We ran r²SCANh on Rb32AcTi7O31F in P1 and found that its ΔHf is -2.20 eV per atom.

When As12Ba5K2Mg4Mn8 in P-3m1, no. 164 is calculated with r²SCAN+rVV10, the ΔHf is -0.87 eV per atom.

We ran r²SCAN+rVV10 on CsMo30P24Sb12 in Pm, no. 6 and found that its ΔHf is -0.50 eV per atom.

When AlGaO5Ti in Pnma, no. 62 is calculated with r²SCAN, the ΔHf is -2.87 eV per atom.